Calculated properties

Calculations on the aqueous reaction NH2OH + Zr(OH)3(OZr(OH)3) → Zr(OH)3(ONH2) + Zr(OH)4 (undissociated molecules at 1 mol/L in pure water, no explicit solvent) with ωB97M-V/C-PCM//B3LYP-D4 (remark: checked against only a few measurements) yield a reaction free energy at 25 °C of -21.9 kJ/mol. Calculations on a Zn atom (bonded to 3 O; to 4 O without the defect; 2.37 Å from the defect) at an O vacancy (charge +2; the missing O was bonded to 1 Ga and 3 Zn; nearest metals Ga at 2.1 Å, Zn at 2.4 Å, Zn at 2.4 Å, Zn at 2.6 Å and Zn at 2.9 Å) in amorphous In-Ga-Zn oxide (In:Ga:Zn = 1:3:6) with HSE06 on r2SCAN geometries (remark: such values missed their lab check; a learned potential made the glass; includes a lasting rearrangement of the glass) yield a ⁶⁷Zn NQCC (C_Q) of 57.1 MHz. With r2SCAN+rVV10, we obtain for the 180° domain wall parallel to (10-10) in AlN (wurtzite, P6_3mc) ((10-10) inversion domain boundary, IDB* structure, ε_xx = ε_yy = -3% with z ∥ c) (remark: not checked against measurements) an E_DW of 292.6 mJ/m², a domain-wall migration barrier per unit area of 737.1 mJ/m², an electric field that suppresses the barrier to collective motion of the entire domain wall at 0 K of 36 MV/cm and a polarization change from one side of the DW to the other of 299.5 μC/cm2. Calculations on As on Al's site in alpha-Al2O3 (space group R-3c) (neutral) with DFT (PBEsol) yield an As-O bond length (3 nearest O atoms) of 2.02 angstrom, an As–O stretching force constant for the 3 nearest O neighbors of 4.1 eV/Å², an As–O distance (4th to 6th nearest O atoms) of 2.15 angstrom and a bond-stretching force constant k between As and its 4th through 6th closest O atoms of 1.8 eV/Å². Calculations on the aqueous conversion of [PbCl4(H2O)]²⁻ (roughly square pyramidal, singlet) to [PbCl4]²⁻ (seesaw, singlet) (balanced by liquid water) with LC-ωPBE-D3(BJ)/SMD//B3LYP-D4 with no outer waters (remark: not checked against measurements) yield a standard Gibbs free energy change at 25 °C of -26.2 kJ/mol. With r2SCAN molecular dynamics, we obtain for one impact of a neutral 15 eV He atom on clean W(100) (incident at 90° to the surface plane, undeflected path 1.46 Å from one W and 1.59 Å from a second, both in the topmost layer, target temperature 0 K, depth increasing inward from the highest host atom) (remark: one trajectory, not a mean) a kinetic energy of the substrate at t = 126.9 fs of 3.44 eV and a kinetic energy of the substrate at t = 168.9 fs of 3.14 eV. Calculations on a Zr atom (bonded to 4 N, and to O of the surface) of intact adsorbed Zr(NEtMe)4 on bare MgO(100) (coverage 0.71 per nm²) with HSE06 ΔSCF on r2SCAN+rVV10 geometries (remark: its lab check passed, but had no case like this; its calibration, in a metal, may not carry over; less sure for a transition metal in a compound) yield a Zr 3d5/2 core ionization energy (relative to the vacuum level of the surface with no adsorbate, calibrated using one experimental peak) of 185.17 eV. With rev-vdW-DF2, we obtain for the reaction Si3H8* + I* → SiH3SiH2SiH2* + HI* on Si-terminated TiSi(210) (axes b < c < a) (remark: not checked against measurements; an adsorbate has partly split) a ΔE_rxn (species adsorbed separately) of 0.83 eV. Calculations on the gas-phase electron-impact dissociative ionization e + GeFCl → GeCl⁺ + F + 2e with PBE0-D3(BJ)//ωB97X-D3(BJ) (remark: not checked against measurements) yield a 0 K thermochemical threshold energy of 12.72 eV. Calculations on a Sn-on-Ga substitution (Sn_Ga) in zinc-blende gallium phosphide (defect charge +1, concentration 1e20 cm⁻³, carrier-phonon scattering not included) with PBEsol (partly with r2SCAN force constants) + T-matrix and Boltzmann transport (remark: the same calculation in r2SCAN missed its lab check on dopants that give free carriers; the defect's scattering is probably a little low) yield a κ_lat at 300 K with the defect modeled as a pure force-constant perturbation of 88.8 W/(m·K). Calculations on a C atom (in C2H5S; bonded to 3 H and C) of reacted EtSH (split into C2H5S (on Ga) and H (on O)) on clean (010) surface of β-Ga₂O₃ (θ = 0.73 nm⁻²) with r2SCAN ΔSCF on r2SCAN+rVV10 geometries (remark: not checked against measurements; the surface is metastable, as it has a lower form; other products may be lower) yield a C 1s core-electron binding energy shift (ΔCEBE) from C bonded to 3 H and C in an isolated EtSH molecule of -0.23 eV, an initial-state part of the C 1s shift (relative to C bonded to 3 H and C in gaseous EtSH) of 0.83 eV and a final-state (screening) part of the C 1s shift (relative to C bonded to 3 H and C in gaseous EtSH) of -1.06 eV. With DD-r2SCAN + one-dimensional multiphonon theory with HSE06 coupling, we obtain for interstitial Co in 4H-SiC (space group P63mc) (net spin 2 μB at charge +1 and 1 μB at charge 0, in a metastable form at charge 0) (remark: one charge is never the lowest (negative U); one vibration describes it poorly; from an extrapolated curve; other routes probably dominate; such values missed their lab check badly, and real capture can be far faster) a direct NMP electron capture cross section, 300 K, charge state +1 of 2.4e-14 cm². With LAK ΔSCF on r2SCAN geometries, we obtain for an O atom (of a hydroxyl; neighbours Ga at 1.95 Å (which has 5 O), Ga at 2.03 Å (6 O), In at 2.32 Å (5 O); H at 0.994 Å; 0.99 Å from the defect) at interstitial H (charge +1; as a hydroxyl; nearest metals Ga at 2.5 Å, Ga at 2.6 Å, Ga at 2.6 Å, In at 2.8 Å and In at 2.9 Å) in amorphous indium gallium oxide with an atomic In:Ga ratio of 2:1 (remark: a learned potential made the glass; without the cell's charged background, about 0.2 eV higher per unit of positive charge) a ΔE_B(O 1s) with respect to the pristine-film O average of 2.20 eV. Calculations on the reaction [C5H14NSi]* + Ta(NMe2)5 → NMe2* + [C5H14NSi]Ta(NMe2)4* (Ta(NMe2)5 = pentakis(dimethylamido)tantalum) at a full inhibitor layer of (dimethylamino)trimethylsilane (bound by SiMe3(NMe2) → SiC5H14N* + ½ H2; 1.9 per nm²) on bare Ru(0001) (1.57 nm² cell, gas at 10 Pa) with transition-state theory on r2SCAN+rVV10 (remark: not checked against measurements; from a constrained structure, not a true saddle; the final products' energy is unknown; with estimated vibrations) yield a log₁₀ of the net reaction rate per surface site (s⁻¹) at 150 °C, side reactions ignored of -36.0, a log₁₀ of the net reaction rate per surface site (s⁻¹) at 250 °C, side reactions ignored of -30.4 and a log₁₀ of the net reaction rate per surface site (s⁻¹) at 350 °C, side reactions ignored of -26.6. With r2SCAN+rVV10//rev-vdW-DF2, we obtain for solid Ti2(C4H10Se2)Cl8 (C4H10Se2 has SMILES CC[Se][Se]CC) (molecular crystal, space group P3121, 3 formula units per primitive cell) (remark: the same calculation in rev-vdW-DF2 missed its lab check on differences between like compounds) a static sublimation energy without vibrational contributions of 138.5 kJ/mol and an enthalpy of sublimation at 298 K of 134.3 kJ/mol. Calculations on Tl₃Ca₇N₂ (space group Cmmm, orthorhombic) (r2SCAN cell and atomic positions, with b > a > c) with DFT (PBEsol) yield an average carrier speed at the Fermi level of 4.55 ×10⁵ m/s.